First-principles data

amorphous Ta55Al45 oxide by r2SCAN+rVV10 (remark: a learned potential made the glass) -> optical relative permittivity ε_opt 3.70, static dielectric constant 13.5